{"formula": "ZrNb3C3", "sg": "R3m", "case": "neutral vacant Nb site (Vac_Nb) (site 2 of 3), cell size N_atoms = 28", "xc": "r2SCAN+SOC", "average DOS within approximately ±0.4 eV of the Fermi level [states/eV per atom]": 0.474}
{"formula": "Au7AgGa2Sb2", "sg": "I4/mmm", "case": "neutral C in an interstitial position (C_i), cell size N_atoms = 24", "xc": "TM", "average DOS within approximately ±0.4 eV of the Fermi level [states/eV per atom]": 0.376}
{"formula": "CdTe", "sg": "Pbca", "case": "(010) surface, 9.2 Å film", "xc": "r2SCAN meta-GGA", "calculated direct gap Eg,dir [eV]": 2.081, "measured": "bulk CdTe (sphalerite, F-43m): band gap 1.5 eV (at Γ)"}
{"formula": "Ba4ZnAl", "sg": "P4/mmm", "case": "neutral Zn vacancy, 24-atom cell, from the pure elements", "xc": "r2SCAN meta-GGA", "energy of formation [eV]": 0.87}